Computed values

β-tungsten, titanium on a lattice site (14-fold site), 6.25% Ti-doped; TASK; density of states within about 0.4 eV of the Fermi level 0.467 states/eV per atom
magnesium chromate in C2/m, monoclinic, neutral oxygen vacancy (site 2 of 5), 24-atom host supercell, chemical potentials taken from the elemental phases; HSE06; formation energy 2.34 eV
TaNbW4 in P-3m1, (11-20) surface, 9.0 Å film; optPBE-vdW; density of states within about 0.2 eV of the Fermi level 0.739 states/eV per atom
Cs2AgBiCl6 in I4/m; r²SCAN (remark: doubtful: it includes the strain energy of another functional's geometry); formation energy -1.57 eV/atom
Hf5NbIn2 in C2/m, Sn substituting for In, 1 in 8; r2SCAN+rVV10+SOC (remark: doubtful: it includes the strain energy of another functional's geometry); substitution energy -0.10 eV
Fe2Ni9Zn in P4/mmm, tetragonal; GGA-PBEsol; density of states within about 0.4 eV of the Fermi level 0.841 states/eV per atom; spin polarisation near the Fermi level -44.30 %; largest spin moment on one atom 2.780 μB
V5Cr in P63/mmc, (10-10) surface, 4.3 Å film; HSE12s; calculated band gap 0.00 eV
Ti3Ru3Ni2Al2 in Amm2, orthorhombic; r²SCAN; calculated band gap 0.00 eV
Au5In6Sb4 in P1, triclinic, neutral indium on the gold site (site 4 of 5), 30-atom host supercell; HSE06; density of states within about 0.4 eV of the Fermi level 0.315 states/eV per atom
BaNi2Ge in R-3m, rhombohedral, silver incorporated on the nickel sublattice, substitution level 1/16; r²SCAN; density of states within about 0.4 eV of the Fermi level 0.642 states/eV per atom
Pt9CuZn2 in P4/mmm, tetragonal; HSE06; density of states within about 0.4 eV of the Fermi level 0.609 states/eV per atom
TiFePt2 in P4/mmm, tetragonal, ruthenium incorporated on the iron sublattice, substitution level 1/8; r²SCAN (remark: doubtful); lattice constant a 3.869 Å; lattice constant c 3.848 Å; mean distance from the doped site to its 12 nearest neighbours 2.731 Å; change in volume per atom 0.294 %